{"compound": "FeTi2S4", "space_group": "C2/m", "system": "(001) surface, 10.0 Å film", "method": "LDA", "remark": "doubtful", "average nearest-neighbour interatomic distance [Å]": 2.251, "z_max − z_min of the slab's atomic positions [Å]": 9.453, "minimum atomic pair distance r_min [Å]": 2.205}
{"compound": "PdAs2", "space_group": "C2/c", "system": "(001) face, 10.6 Å thick layer", "method": "LDA", "average nearest-neighbour interatomic distance [Å]": 2.430, "z_max − z_min of the slab's atomic positions [Å]": 8.978, "minimum atomic pair distance r_min [Å]": 2.380}
{"compound": "LaYO3", "space_group": "P3m1", "system": "(11-20) surface, 3.8 Å film", "method": "GGA-PBEsol", "average nearest-neighbour interatomic distance [Å]": 2.160, "z_max − z_min of the slab's atomic positions [Å]": 2.425, "minimum atomic pair distance r_min [Å]": 2.124}
{"compound": "TiNbN2", "space_group": "I41/amd", "system": "(001) face, 8.6 Å thick layer", "method": "r²SCAN", "average nearest-neighbour interatomic distance [Å]": 2.114, "z_max − z_min of the slab's atomic positions [Å]": 6.806, "minimum atomic pair distance r_min [Å]": 2.028}
{"compound": "ordered Ge0.5Si0.5O2", "space_group": "Pmn21", "system": "(100) face, 4.2 Å thick layer", "method": "GGA-PBEsol", "average nearest-neighbour interatomic distance [Å]": 1.702, "z_max − z_min of the slab's atomic positions [Å]": 4.859, "minimum atomic pair distance r_min [Å]": 1.537}
{"compound": "ordered NbAs0.5P0.5", "space_group": "Imm2", "system": "(010) face, 5.1 Å thick layer", "method": "GGA-PBEsol", "average nearest-neighbour interatomic distance [Å]": 2.497, "z_max − z_min of the slab's atomic positions [Å]": 3.399, "minimum atomic pair distance r_min [Å]": 2.445}
{"compound": "Mg2PBr", "space_group": "R3m", "system": "(11-20) face, 16.9 Å thick layer", "method": "GGA-PBE", "average nearest-neighbour interatomic distance [Å]": 2.487, "z_max − z_min of the slab's atomic positions [Å]": 15.61, "minimum atomic pair distance r_min [Å]": 2.373}
{"compound": "Ti2ZrCN2", "space_group": "I4mm", "system": "(110) face, 6.5 Å thick layer", "method": "r²SCAN", "average nearest-neighbour interatomic distance [Å]": 2.101, "z_max − z_min of the slab's atomic positions [Å]": 4.558, "minimum atomic pair distance r_min [Å]": 2.001}